Calculated properties

We ran DFT-HSE06 on a Ga atom (bonded to 1 H at 1.67 Å and 3 N at 1.92 to 1.93 Å; bonded to the added H; 0.9 Å into the GaN from the interface at the Ga face (0001) of GaN) at an N vacancy with added H (charge 0; 0.9 Å into the GaN from the interface at the Ga face (0001) of GaN) in a stack of coherent epitaxial film of Al0.25Ga0.75N on the (0001) surface of GaN (remark: one small model of the interface; the alloy is an ordered stand-in) and found that its intrinsic-atomic-orbital (IAO) charge of Ga (ground state) is 0.79 e.